Formula & Symmetry & Case & Functional & Result \\
\hline
Zn$_3$Cd$_2$S$_2$Se$_3$ & R3m, No. 160 & under biaxial strain of +2% in the (11$\bar{2}$0) plane, other dimensions fixed & PET-OMAD-S (machine-learned potential) & lowest optical phonon frequency at Γ (imaginary shown as negative) 31.54 cm⁻¹ \\
Sn$_3$Si$_7$ & R3m, No. 160 & - & DFT (PBEsol) & lowest optical phonon frequency at Γ (imaginary shown as negative) 41.18 cm⁻¹ \\
Ga5P2As2Sb & R3m & - & GFN1-xTB (tight binding) & lowest optical phonon frequency at Γ (imaginary shown as negative) 26.85 cm⁻¹ \\
D03 GaFe$_3$ & Fm$\bar{3}$m, No. 225 & under 4 GPa & r2SCAN meta-GGA & lowest optical phonon frequency at Γ (imaginary shown as negative) 190.0 cm⁻¹ \\
TaNbBi2 & Pmm2 & - & HSE06 hybrid DFT & lowest optical phonon frequency at Γ (imaginary shown as negative) 41.57 cm⁻¹ \\
Cu$_5$Co & Cmmm, No. 65 & - & DFT (PBEsol) & lowest optical phonon frequency at Γ (imaginary shown as negative) 160.6 cm⁻¹ \\
MgZnSSe & P-4m2 & - & N12 & lowest optical phonon frequency at Γ (imaginary shown as negative) 43.99 cm⁻¹; ⟨ε$_∞$⟩ 5.119; long-wavelength index of refraction (isotropic average) 2.263; extraordinary minus ordinary refractive index -0.035 \\
NaAgGa2S2Te2 & C2 & - & MACE-MPA-0+D3(BJ) (machine-learned potential) & lowest optical phonon frequency at Γ (imaginary shown as negative) 39.21 cm⁻¹ \\